Simulation summary

Q: What does DFT (r2SCAN) give for a Zn atom (bonded to 4 O; 3.42 Å from the defect) at an O vacancy (charge +2; the missing O was bonded to 2 Ga and 1 Zn; nearest metals Ga at 2.3 Å, Ga at 2.8 Å, Zn at 3.4 Å and In at 4.0 Å) in amorphous InGaZnO4 of low density (5.24 g/cm³) (remark: such values missed their lab check; a learned potential made the glass)?
A: The C_Q(⁶⁷Zn) is 24.3 MHz and the η_Q is 0.41.